DFT results

ωB97M-V//ωB97X-D3(BJ) run on gaseous Mo(EtCp)(CO)2, name: dicarbonyl(ethylcyclopentadienyl)molybdenum finished: contribution of molybdenum 4d atomic orbitals to the molecular orbital holding the excess electron in the relaxed anion = 65 %, contribution of carbon 2p atomic orbitals to the molecular orbital holding the excess electron in the relaxed anion = 22 %, contribution of oxygen 2p atomic orbitals to the molecular orbital holding the excess electron in the relaxed anion = 9 %, √⟨r²⟩ of the excess-electron orbital at the anion's equilibrium structure = 1.9 Å
ωB97M-V without VV10//ωB97X-D3(BJ) run on gaseous AlBr3(py), name: tribromo(pyridine)aluminium (remark: not checked against measurements) finished: average static electronic dipole polarizability = 22.3 Å3
TASK run on hexagonal Li5Ni3N3 (No. 189) (remark: not checked against measurements) finished: product of bulk resistivity and electron mean free path for current along a, with constant mean free path = 249 ×10⁻¹⁶ Ω m², resistivity–mean free path product for transport along c, constant-λ approximation = 3.96 ×10⁻¹⁶ Ω m², direction-averaged ρ₀λ product (constant mean free path approximation) = 11.5 ×10⁻¹⁶ Ω m²
LAK on r2SCAN geometries run on amorphous InGaZnO4, Ga atom (bonded to 4 O; 3.30 Å from the defect) at an O vacancy (charge +2; the missing O was bonded to 3 In and 1 Ga; nearest metals In at 2.1 Å, Ga at 2.3 Å, In at 2.5 Å, In at 3.0 Å and Ga at 3.3 Å) (remark: such values missed their lab check; a learned potential made the glass; includes a lasting rearrangement of the glass) finished: quadrupole interaction constant C_Q of the ⁷¹Ga nucleus = 24.3 MHz
DFT (r2SCAN) run on a-In-Ga-O (cation ratio In:Ga = 2:1), In atom (neighbours O at 2.11, 2.13, 2.17, 2.22 and 2.24 Å; nearest metal Ga at 3.10 Å; 4.09 Å from the defect) at an O vacancy (charge +1; the missing O was bonded to 2 In and 2 Ga; nearest metals In at 1.8 Å, Ga at 2.0 Å, In at 2.3 Å, Ga at 2.8 Å and Ga at 3.4 Å) (remark: a learned potential made the glass; it may ionize in a larger cell; this form is never the stable one in HSE06) finished: atomic s spin population ρs in the PAW sphere = 0.007 electrons, np↑ − np↓ within the atomic PAW sphere = 0.002 electrons, nd↑ − nd↓ in the atom's PAW sphere = 0.000 electrons
scalar-relativistic MP2 run on an isolated pair of neutral O and Ag atoms, lowest electronic state found, head-on collision, by centre-of-mass energy (remark: not checked against measurements) finished: distance of closest approach at 1 eV = 1.537 Å, distance of closest approach at 3 eV = 1.450 Å, distance of closest approach at 10 eV = 1.288 Å, distance of closest approach at 30 eV = 1.099 Å, distance of closest approach at 100 eV = 0.861 Å, distance of closest approach at 300 eV = 0.655 Å
r2SCAN+rVV10 run on clean Cu(110) surface after uptake of 5.6 S atoms/nm², 0.72 nm² cell finished: pre-modification mean Bader charge of surface Cu that becomes bonded to 2 added S = 0.00 e, mean Bader charge of surface Cu bonded to 2 added S, after modification = 0.30 e, mean interatomic distance, prior to modification, along the Cu–Cu back bonds that stay intact, for surface Cu binding 2 added S = 2.474 Å, mean Cu–Cu back-bond length after modification, intact back bonds of surface Cu bonded to 2 added S = 2.550 Å
r2SCAN+rVV10 with PBEsol's Born charges and ε∞ run on anatase TiO2 with 1 Be for Ti and 1 O vacancy in 8 formula units, lowest arrangement found, stress-free, space group P1, the ideal anatase cell's axes a ≤ b, single domain at 0 K and fixed strain (remark: this method missed its lab check) finished: average static dielectric constant = 25.7, εa(0) = 29.2, static dielectric constant along b = 28.6, static dielectric constant along c = 19.4